First-principles data

a-InGaO (In:Ga = 2:1), Ga atom (bonded to 5 O; 3.71 Å from the defect) at an O vacancy holding one H (charge +1; as H on metal; the missing O was bonded to 2 In and 2 Ga; nearest metals Ga at 2.0 Å, In at 2.0 Å, In at 2.2 Å, Ga at 2.5 Å and Ga at 3.7 Å) by r2SCAN meta-GGA (remark: such values missed their lab check; a learned potential made the glass) => C_Q (e²qQ/h) of ⁷¹Ga 11.5 MHz, quadrupolar asymmetry 0.37
Ga<sub>2</sub>O<sub>3</sub> in the amorphous phase, Ga atom (with a share of the trapped electrons; neighbours O at 1.81, 1.92 and 1.95 Å; nearest metal Ga at 2.45 Å; 4.79 Å from the defect) at interstitial H (charge -1; as a hydroxyl; nearest metals Ga at 2.4 Å, Ga at 2.5 Å, Ga at 2.7 Å, Ga at 2.9 Å and Ga at 3.2 Å) by LAK on r2SCAN geometries (remark: such values missed their lab check; a learned potential made the glass; metals trap two of the electrons; includes a lasting rearrangement of the glass) => C_Q (e²qQ/h) of ⁷¹Ga 24.6 MHz, quadrupolar asymmetry 0.61
a-GaZnO (Ga:Zn = 2:1), Ga atom (bonded to 5 O; 2.77 Å from the defect) at interstitial H (charge -1; as a hydroxyl; nearest metals Ga at 2.5 Å, Zn at 2.5 Å, Zn at 2.5 Å, Zn at 2.6 Å and Ga at 2.7 Å) by LAK on r2SCAN geometries (remark: such values missed their lab check; a learned potential made the glass; metals trap two of the electrons; includes a lasting rearrangement of the glass) => C_Q (e²qQ/h) of ⁷¹Ga -8.5 MHz
a-InGaO (In:Ga = 3:1), Ga atom (bonded to 4 O at 1.81 to 1.89 Å), melt-quench model no. 8, without defects by r2SCAN with semicore states (remark: such values missed their lab check; a learned potential made the glass) => C_Q (e²qQ/h) of ⁷¹Ga -18.9 MHz
a-GaZnO (Ga:Zn = 5:1), Ga atom (bonded to 5 O at 1.84 to 2.00 Å), melt-quench model no. 8, without defects by LAK on r2SCAN geometries (remark: such values missed their lab check; a learned potential made the glass; the sign means little, as η is near 1) => C_Q (e²qQ/h) of ⁷¹Ga -9.2 MHz
a-GaZnO (Ga:Zn = 1:1), Ga atom (bonded to 5 O; 3.26 Å from the defect) at an O vacancy holding one H (charge -1; as H on metal; the missing O was bonded to 1 Ga and 3 Zn; nearest metals Zn at 1.7 Å, Zn at 1.9 Å, Ga at 2.2 Å, Zn at 2.6 Å and Ga at 3.2 Å) by LAK on r2SCAN geometries (remark: such values missed their lab check; a learned potential made the glass; metals trap two of the electrons) => C_Q (e²qQ/h) of ⁷¹Ga -14.3 MHz
a-InGaO (In:Ga = 1:1), Ga atom (bonded to 5 O at 1.90 to 2.04 Å), melt-quench model no. 5, without defects by r2SCAN with semicore states (remark: such values missed their lab check; a learned potential made the glass) => C_Q (e²qQ/h) of ⁷¹Ga 16.0 MHz
a-InGaO (In:Ga = 1:2), Ga atom (bonded to 4 O; 3.75 Å from the defect) at an O vacancy (charge +2; the missing O was bonded to 2 In and 1 Ga; nearest metals Ga at 2.0 Å, In at 2.1 Å, In at 2.5 Å, In at 3.0 Å and In at 3.2 Å) by r2SCAN meta-GGA (remark: such values missed their lab check; a learned potential made the glass; the sign means little, as η is near 1) => C_Q (e²qQ/h) of ⁷¹Ga -17.7 MHz, quadrupolar asymmetry 0.91
a-InGaO (In:Ga = 1:5), Ga atom (bonded to 4 O; 3.64 Å from the defect) at an O vacancy holding one H (charge +1; as H on metal; the missing O was bonded to 1 In and 2 Ga; nearest metals Ga at 1.6 Å, Ga at 2.0 Å, In at 2.5 Å, Ga at 3.3 Å and Ga at 3.6 Å) by r2SCAN meta-GGA (remark: such values missed their lab check; a learned potential made the glass; the sign means little, as η is near 1) => C_Q (e²qQ/h) of ⁷¹Ga -11.0 MHz, quadrupolar asymmetry 0.91
amorphous oxide with a metal composition of In:Ga:Zn = 1:1:4, Ga atom (bonded to 4 O; 3.28 Å from the defect) at an O vacancy holding two H (charge +2; as one H on metal and a hydroxyl; the missing O was bonded to 1 In, 1 Ga and 2 Zn; nearest metals Ga at 1.9 Å, Zn at 2.0 Å, In at 2.6 Å, Ga at 3.3 Å and Zn at 3.5 Å) by HSE06 on r2SCAN geometries (remark: such values missed their lab check; a learned potential made the glass; the structure isn't a minimum in HSE06) => C_Q (e²qQ/h) of ⁷¹Ga -10.4 MHz
amorphous In-Ga-Zn oxide (In:Ga:Zn = 1:4:1), Ga atom (bonded to 4 O; 3.73 Å from the defect) at interstitial H (charge +1; as a hydroxyl; nearest metals Ga at 2.3 Å, Ga at 2.4 Å, Zn at 2.5 Å, Zn at 2.6 Å and Ga at 3.1 Å) by HSE06 on r2SCAN geometries (remark: such values missed their lab check; a learned potential made the glass) => C_Q (e²qQ/h) of ⁷¹Ga -12.4 MHz
amorphous oxide with a metal composition of In:Ga:Zn = 2:1:3, Ga atom (bonded to 5 O; 2.51 Å from the defect) at interstitial H (charge -1; as a hydroxyl; nearest metals Zn at 2.4 Å, Zn at 2.5 Å, Ga at 2.5 Å, In at 2.8 Å and Ga at 3.0 Å) by LAK on r2SCAN geometries (remark: such values missed their lab check; a learned potential made the glass; metals trap two of the electrons, and in HSE06 such forms are almost never as stable as charge +1; includes a lasting rearrangement of the glass) => C_Q (e²qQ/h) of ⁷¹Ga 13.3 MHz
amorphous In-Ga-Zn oxide (In:Ga:Zn = 2:3:1), Ga atom (bonded to 4 O; to 5 O without the defect; 3.02 Å from the defect) at an O vacancy (charge +2; the missing O was bonded to 2 Ga and 1 Zn; nearest metals Zn at 2.2 Å, In at 2.5 Å, Ga at 2.7 Å, Ga at 3.0 Å and Zn at 3.2 Å) by HSE06 on r2SCAN geometries (remark: such values missed their lab check; a learned potential made the glass) => C_Q (e²qQ/h) of ⁷¹Ga 18.5 MHz
amorphous oxide with a metal composition of In:Ga:Zn = 1:3:2, Ga atom (bonded to 4 O; 3.61 Å from the defect) at interstitial H (charge +1; as a hydroxyl; nearest metals Ga at 2.3 Å, Zn at 2.4 Å, Zn at 2.5 Å, Zn at 2.7 Å and Ga at 2.9 Å) by r2SCAN meta-GGA (remark: such values missed their lab check; a learned potential made the glass; includes a lasting rearrangement of the glass) => C_Q (e²qQ/h) of ⁷¹Ga -6.3 MHz, quadrupolar asymmetry 0.20
amorphous In-Ga-Zn oxide (In:Ga:Zn = 3:2:1), Ga atom (bonded to 4 O at 1.83 to 1.89 Å) (the lower in coupling of 2 such), defect-free, quenched sample 8 by r2SCAN with semicore states (remark: such values missed their lab check; a learned potential made the glass) => C_Q (e²qQ/h) of ⁷¹Ga -20.0 MHz
amorphous In-Ga-Zn oxide (In:Ga:Zn = 3:1:1), Ga atom (bonded to 5 O; 3.56 Å from the defect) at interstitial H (charge -1; as H on metal; nearest metals In at 1.8 Å, In at 2.3 Å, In at 2.7 Å, In at 3.0 Å and Ga at 3.2 Å) by r2SCAN meta-GGA (remark: such values missed their lab check; a learned potential made the glass; usually not the lowest form at this charge) => C_Q (e²qQ/h) of ⁷¹Ga -23.4 MHz, quadrupolar asymmetry 0.82
amorphous oxide with a metal composition of In:Ga:Zn = 1:3:6, Ga atom (bonded to 4 O at 1.81 to 1.86 Å), melt-quench model no. 8, without defects by r2SCAN with semicore states (remark: such values missed their lab check; a learned potential made the glass) => C_Q (e²qQ/h) of ⁷¹Ga 19.2 MHz
amorphous InGaZnO4 of low density (5.24 g/cm³), Ga atom (bonded to 4 O; 3.10 Å from the defect) at an O vacancy with one H 2.5 Å away (charge -1; as H on metal; the missing O was bonded to 1 In and 2 Zn; the metals nearest to the vacant site are Zn at 1.2 Å, In at 1.9 Å, Zn at 2.8 Å, Ga at 3.1 Å and Ga at 3.4 Å) by LAK on r2SCAN geometries (remark: such values missed their lab check; a learned potential made the glass; metals trap two of the electrons, and in HSE06 such forms are almost never as stable as charge +1; the sign means little, as η is near 1) => C_Q (e²qQ/h) of ⁷¹Ga 13.9 MHz